Simulation summary

## LaPt2P2 [I4/mmm]
r2SCAN meta-GGA results
absorptive part of the interband relative permittivity at 3 eV: 13
absorptive part of the interband relative permittivity at 5 eV: 9.4